Calculated properties

r2SCAN+D3(BJ) run on C10H6S2 (P-1), at 3 GPa finished: longest center-to-vertex distance in the H coordination polyhedron = 1.079 Å, dilatation ΔV/V = -13.48 %
r2SCAN+D3(BJ) run on C4H6I2N2Zn (Cmcm), P = 2 GPa finished: longest center-to-vertex distance in the H coordination polyhedron = 1.090 Å, dilatation ΔV/V = -13.37 %
r2SCAN+D3(BJ) run on C14H14N4O6 (P-1), P = 1.5 GPa finished: longest center-to-vertex distance in the H coordination polyhedron = 1.107 Å, dilatation ΔV/V = -6.419 %
HSE06+D3 run on C5H9NO6S (P-1) finished: longest center-to-vertex distance in the H coordination polyhedron = 1.339 Å
r2SCAN+D3(BJ) run on α-tetrathiafulvalene (C6H4S4) (P21/c), +1.5% biaxial strain in the (001) plane finished: longest center-to-vertex distance in the H coordination polyhedron = 1.081 Å
r2SCAN+D3(BJ) run on C18H4Cl4As4S4 (P-1), P = 1 GPa finished: longest center-to-vertex distance in the H coordination polyhedron = 1.083 Å, dilatation ΔV/V = -6.612 %
HSE06+D3 run on C6H4BBrO2 (C2/c), -2.25% equibiaxial strain in (001) finished: longest center-to-vertex distance in the H coordination polyhedron = 1.082 Å
HSE06+D3 run on C10H8 (P21/c), at 0.5 GPa finished: longest center-to-vertex distance in the H coordination polyhedron = 1.084 Å, dilatation ΔV/V = -4.096 %